First-principles data

the reaction MoCp2Cl2* + AlH2* → MoCp2Cl* + AlH2Cl* on Mo(110) by RPBE//rev-vdW-DF2 (remark: this method puts whole depositions too far uphill) → ΔE_rxn (species adsorbed separately) -2.63 eV
α-cristobalite SiO2 (101) with silanol number αOH = 4.9 nm⁻² (single silanols), Mg atom (bonded to 7 C, and to O of the surface) of intact adsorbed MgCp2, surface coverage 0.61 nm⁻² by PBEsol ΔSCF on r²SCAN+rVV10 geometries (remark: its lab check passed, but had no case like this; partly dissociated, with a bond stretched by over 18%; its calibration, in a metal, may not carry over) → magnesium 2p3/2 ionisation energy referred to the adsorbate-free surface's vacuum level after calibration against a single measured line 56.21 eV
cubic Y2O3 [Ia-3, no. 206], oxygen-site silicon (Si_O) by DFT-HSE06 → full width at half maximum of the emission band at room temperature for hole capture at charge +3 0.60 eV
pseudomorphic Ag overlayer on Hf(0001), θ = 3 ML by r²SCAN+rVV10 (remark: the slab's magnetism may be an artefact) → work function (WF) 4.35 eV, shortest distance between the first layer and substrate Hf atoms 2.96 Å, unsigned Hirshfeld spin moment per atom in the outermost layer 0.00 μ_B, d-band center of the top layer relative to the Fermi level -4.15 eV
isolated neutral I–Lu diatomic system, head-on approach along the lowest potential curve found, at the stated c.m. energy by scalar-relativistic CCSD(T) (remark: not checked against measurements) → r_min at 1 eV 2.072 Å, r_min at 3 eV 1.996 Å, r_min at 10 eV 1.826 Å, r_min at 30 eV 1.587 Å, r_min at 100 eV 1.269 Å, r_min at 300 eV 0.996 Å
breithauptite (NiSb) by r²SCAN + Boltzmann transport with electron-phonon scattering (remark: this method missed its lab check on Hall coefficients for a constant mean free path) → initial slope dρ_H/dB of the ordinary Hall resistivity for B ∥ a at 295 K (negative if electron-like) 0.248 ×10⁻¹⁰ m³/C, low-field ordinary Hall coeff. (295 K, B ∥ c, n-type negative) -1.55 ×10⁻¹⁰ m³/C, low-field ordinary Hall constant at 295 K, averaged over field directions (positive if hole-like) -0.353 ×10⁻¹⁰ m³/C, phonon-limited μH at 295 K (from directional averages) 4.3 cm²/Vs
the gas-phase dissociative ionization e⁻ + RuF(CO)2 → RuF(CO) + CO⁺ + 2 e⁻ by PBE0-D3(BJ)//ωB97X-D3(BJ) (remark: not checked against measurements) → 0 K thermochemical limit for the reaction 16.35 eV
Si-N bond scission by aqueous H2SO4 in Si(OH)3-NH2 (a model cluster for Si3N4), 1 M pre-complexed etchant, +3 explicit H2O, associative route by LC-ωPBE-D3(BJ)/SMD//B3LYP-D4 (remark: this method missed its lab check) → Gibbs free energy of the reactant complex relative to the separated reactants at 25 °C -17.6 kJ/mol, ΔG(INT) vs. separated reactants (adduct, 25 °C) -37.0 kJ/mol, Gibbs energy change from the separated reactants to transition state 2 (Si–N bond scission accompanied by 2 hydrogen transfers) at 25 °C -3.7 kJ/mol, ΔG of the product complex vs. separated reactants (25 °C) -79.9 kJ/mol
ZnInGaO4 [R3m, no. 160], indium-site cobalt (Co_In), ordered supercell, charge state 0, 1E+20 defects/cc, isotropic average by r²SCAN + T-matrix and Boltzmann transport (remark: this method missed its lab check; the real, disordered material conducts heat much less well; probably a little high, from the phonon mesh) → κL reduction at room temperature 7.0 %, defect contribution to the thermal resistivity at room temperature 3.0 m K/kW
amorphous InGaZnO_x (In/Ga/Zn molar ratio 1/1/2), Zn atom (neighbours O at 1.88, 1.92 and 1.97 Å; nearest metal In at 3.00 Å; 2.42 Å from the defect) at an O vacancy (charge +1; the missing O was bonded to 1 In and 2 Zn; nearest metals Zn at 1.9 Å, In at 2.0 Å, Zn at 2.4 Å, Zn at 2.8 Å and In at 3.4 Å) by HSE06 on r²SCAN geometries (remark: not checked against measurements; a learned potential made the glass; the isotropic part lacks core polarization; this form is never the stable one in HSE06) → isotropic ⁶⁷Zn hyperfine coupling constant 21.9 MHz, smallest-magnitude principal component of the zinc-67 hyperfine interaction 18.9 MHz, ⁶⁷Zn hyperfine coupling Ayy (intermediate-magnitude principal value) 20.3 MHz, ⁶⁷Zn hyperfine tensor eigenvalue of greatest magnitude 26.7 MHz
amorphous Ga-Zn mixed oxide with a molar Ga-to-Zn ratio of 1:2, O atom (bonded to 1 Ga and 3 Zn; 3.38 Å from the defect) at interstitial H (charge -1; as a hydroxyl; nearest metals Ga at 2.3 Å, Zn at 2.3 Å, Zn at 2.4 Å, Zn at 2.6 Å and Zn at 2.7 Å) by DFT-r2SCAN (remark: not checked against measurements; a learned potential made the glass; metals trap two of the electrons, and in HSE06 such forms are almost never as stable as charge +1; includes a lasting rearrangement of the glass; without the cell's charged background, about 0.2 eV higher per unit of positive charge; with the core hole its sign may differ) → O 1s binding energy shift without final-state effects, relative to the O average in the defect-free film 0.31 eV, initial-state O 1s core-level binding energy shift relative to the same atom in the defect-free structure -0.14 eV
bare Ru(0001), MoOF4 adsorbed, 1.01 nm² cell, gas at 10 Pa by transition-state theory on r²SCAN+rVV10 (remark: the adsorbed molecule has a nearly broken bond) → lg θeq for molecular adsorption at 250 °C, with no reactions considered 0.0